First-principles data

solid BaF₂ in Fm-3m, etch reaction BaF2(s) + C2H6(g) → BaF(C2H5)(g) + HF(g) by r2SCAN+rVV10 -> overall reaction energy per atom removed 6.97 eV
C in No. 227, interstitial carbon neighboring a substitutional germanium atom, q = +1, point group C1, approximately Cs by PBEsol at r2SCAN's lattice -> length of the defect's shortest C-C bond 1.303 angstrom
gaseous SiF2(SMe), name: difluoro(methanethiolato)silicon by binary-encounter-Bethe (BEB) theory on G0W0 levels//ωB97X-D3(BJ) (remark: not checked against measurements) -> Maxwellian electron-impact ionization rate coefficient at T_e = 2 eV 2.9e-16 m³/s, Maxwellian electron-impact ionization rate coefficient at T_e = 3 eV 2.2e-15 m³/s, Maxwellian electron-impact ionization rate coefficient at T_e = 5 eV 1.4e-14 m³/s, Maxwellian electron-impact ionization rate coefficient at T_e = 10 eV 7.5e-14 m³/s
α-cristobalite SiO₂(101) with a single-silanol density of 4.9 nm⁻², band of the bend of NH bonded to N and Ru (the lower in wavenumber of 2 such; one mode per cell) at the reacting site after the step O-Ru(EtCp)* + N2H4 → O-Ru(NHNH2)* + EtCpH (earlier: Ru(EtCp)(dmpd) binds at O-H and loses dmpd as Hdmpd; dmpd = 2,4-dimethylpentadienyl), supercell cross-section 1.6 nm² by GGA-PBEsol (remark: not checked against measurements; the product may have lower forms) -> IR band intensity per simulation cell (electric field along the surface normal) 6.9 km/mol
chlorine substituting for oxygen in amorphous InGaZnO₄ with a low density of 5.53 g/cm³, taking the place of an O originally bonded to Zn 2.07 Å, In 2.09 Å, In 2.15 Å, Zn 2.17 Å, μ_e at the conduction band minimum, reservoirs ½Cl₂ and ½O₂ by DD-PBE0 (remark: a learned potential made the glass; not checked against measurements; one site in one model; includes a lasting rearrangement of the glass) -> E_f (q = +1) 2.10 eV
Si4O5N2 on Si(001), Si atom (bonded to 3 O at 1.63 to 1.64 Å and 1 N at 1.72 Å; bonded to the added O; 2.7 Å into the amorphous Si4O5N2 from the interface) at an N dangling bond (backed by two Si) with O in place of the N (charge 0; 3.6 Å into the amorphous Si4O5N2 from the interface) in a stack by r2SCAN ΔSCF on HSE06 geometries (remark: atoms' shifts narrowly missed their lab check; one small model of the interface; the frozen core made Si's shifts 12% too large in test molecules; includes this model's interface dipole) -> Si 2p core-level binding-energy shift ΔE_B from the average peak position inside the pristine silicon 3.50 eV
In-Ga-Zn oxide (amorphous, 1:3:2 metal atomic ratio), Ga atom (bonded to 4 O; 3.59 Å from the defect) at interstitial H (charge -1; as a hydroxyl; nearest metals Ga at 2.3 Å, Zn at 2.5 Å, Zn at 3.0 Å, In at 3.2 Å and Zn at 3.4 Å) by r²SCAN (remark: such values missed their lab check; a learned potential made the glass; metals trap two of the electrons, and in HSE06 such forms are almost never as stable as charge +1) -> ⁷¹Ga quadrupolar coupling constant C_Q -17.2 MHz, quadrupolar asymmetry parameter η_Q 0.63
reaction Ti(CH3CH(CH3)O)2N* → Ti(CH3CH(CH3)O)N* + CH3CH(CH3)O* on N/Ti-terminated TiN(100) by harmonic transition-state theory on rev-vdW-DF2 (remark: this method missed its lab check on barriers) -> log10 of the forward rate constant in s⁻¹ at 200 °C -6.1, log10 of the forward rate constant in s⁻¹ at 300 °C -3.0, log10 of the forward rate constant in s⁻¹ at 400 °C -0.7, log10 of the reverse rate constant in s⁻¹ at 300 °C, per site at unit coverages 9.2
ring species C(CH₃)(SiI)CHCHCHCH adsorbed on HfSi(210) with Si as the outermost layer (b axis shortest, a axis longest) by rev-vdW-DF2 (remark: some starts fell apart, so it may be short-lived) -> Si–I bond length in the adsorbate 2.85 angstrom
H-saturated Ge(111) (one H bonded to each top Ge atom) after 9.6 H per nm² has been adsorbed, removal of one surface atom as GeH2(g), 1.25 nm^2 surface supercell by r2SCAN+rVV10 (remark: not checked against measurements; a rebuilt layer, which a real surface needn't reach; an upper bound) -> ΔE_removal at the most favorable site found, with any ligands drawn from the surface 2.29 eV
monoclinic HfO₂(-111) hydroxylated to 2.3 bridged and 2.3 terminal OH groups/nm², surface Hf atom (bonded to 6 O, and to O of the adsorbate; 1.9 Å below the adsorbate-free surface's top heavy atom) beside the adsorbed product of the step O-Ta(NMe2)4* + H2O → O-Ta(NMe2)3(OH)* + HNMe2 (earlier: Ta(NMe2)5 binds at O-H and loses NMe2 as HNMe2), at a coverage of 0.76/nm² by PBEsol ΔSCF on r2SCAN+rVV10 geometries (remark: its lab check passed, but had no case like this; its calibration, in a metal, may not carry over; the product may have lower forms; less sure for a transition metal in a compound) -> BE(Hf 4f7/2) relative to E_vac of the surface prior to adsorption (single-line experimental calibration) 20.95 eV
amorphous HfO₂ on an amorphous In₂O₃ substrate, Hf atom (bonded to 6 O at 1.94 to 2.22 Å; 2.4 Å from the defect's centre; 0.7 Å into the amorphous HfO2 from the interface) at an O vacancy (charge +2; 1.3 Å into the amorphous In2O3 from the interface) in a stack by HSE (remark: one small model of the interface; includes a wider rearrangement of the stack) -> ground-state IAO charge of Hf 1.52 e